PBEsol gives Ca2N (space group P-3m1) a mass per unit volume of 2.24 g cm⁻³ and a density of states at the Fermi level of 0.28 per eV per atom. r2SCAN gives C3GaHfNb3 (space group P3m1) an average volume per atom of 13.1 Å³/atom. r2SCAN predicts that BaCaO2 (space group R-3m) has an effective hole mass mh* along the direction of largest mass of 2.60 m0, a hole density-of-states effective mass of 3.64 m0, an energy separation to the next band at the valence band maximum of 0.10 eV, a closest approach in energy of the top valence band to the next lower band around the VBM of 0.05 eV, an average effective mass m* of the heavier charge carrier relative to that of the lighter one of 4.08 and an average effective mass of the heavier carrier of 2.22 m0. r2SCAN+rVV10 predicts that AlF6LiNa2 (space group I4_1/acd) has a magnetic moment of 0.00 μB/atom.